Within HLE16, a neutral Se-site vacancy (site 5 of 6) in trigonal Cd$_5$ZnSe$_6$ (cadmium zinc selenide) (space group No. 156) (36-atom cell) is found to have a calculated largest gap near E$_F$ of 1.523 eV and a calculated electronic gap between occupied and empty levels of 1.523 eV. An Al dopant on a Zn site in orthorhombic HZnOF (space group No. 62) (1 in 8) was studied in HSE06 hybrid DFT, where its calculated largest gap near E$_F$ equals 4.338 eV and its calculated electronic gap between occupied and empty levels equals 0.000 eV. Experiment gives undoped HZnOF (Pna21) an optical gap of 3.6 eV (298 K, direct transition assumed in Tauc analysis, UV-Vis Tauc plot). Within CAM-B3LYP, rhombohedral In$_8$P$_7$Sb (space group No. 160) is found to have a calculated largest gap near E$_F$ of 2.089 eV and a calculated electronic gap between occupied and empty levels of 2.089 eV. Within r2SCAN+rVV10, wolframite-type ScTaO$_4$ (space group No. 13) is found to have a calculated largest gap near E$_F$ of 4.692 eV and a calculated electronic gap between occupied and empty levels of 4.692 eV.